Computed values

r2SCAN+rVV10 run on monoclinic Ga₂MgI₈ (C2/m), at T = 300 K finished: phonon thermal conductivity (κph) = 0.44 W/m-K, isotopically pure lattice thermal conductivity = 0.44 W/m-K, polycrystalline lattice thermal conductivity (100 nm grain size) = 0.39 W/m-K, lattice thermal diffusivity = 0.43 mm²/s, constant-volume volumetric heat capacity ρc_v = 1.03 MJ/(m³ K), specific-heat-weighted anharmonic phonon linewidth in percent of frequency = 5.4
r²SCAN run on LiAuF6 (R-3), at 300 K finished: phonon thermal conductivity (κph) = 1.7 W/m-K, isotopically pure lattice thermal conductivity = 1.7 W/m-K, polycrystalline lattice thermal conductivity (100 nm grain size) = 1.5 W/m-K, lattice thermal diffusivity = 0.63 mm²/s, constant-volume volumetric heat capacity ρc_v = 2.77 MJ/(m³ K), specific-heat-weighted anharmonic phonon linewidth in percent of frequency = 6.1
r2SCAN+U run on FeV2O6 (C2/m), at 600 K finished: phonon thermal conductivity (κph) = 2.7 W/m-K, isotopically pure lattice thermal conductivity = 2.7 W/m-K, polycrystalline lattice thermal conductivity (100 nm grain size) = 2.6 W/m-K, lattice thermal diffusivity = 0.83 mm²/s, constant-volume volumetric heat capacity ρc_v = 3.32 MJ/(m³ K), specific-heat-weighted anharmonic phonon linewidth in percent of frequency = 7.0
r²SCAN run on tetragonal Ni₂Mn₃ (P4/mmm), at T = 300 K (remark: metallic, and in good metals electrons carry most of the heat; the lattice part leaves out scattering by electrons, so may be too high) finished: phonon thermal conductivity (κph) = 13 W/m-K, isotopically pure lattice thermal conductivity = 14 W/m-K, polycrystalline lattice thermal conductivity (100 nm grain size) = 10 W/m-K, lattice thermal diffusivity = 4.4 mm²/s, constant-volume volumetric heat capacity ρc_v = 2.98 MJ/(m³ K), specific-heat-weighted anharmonic phonon linewidth in percent of frequency = 0.65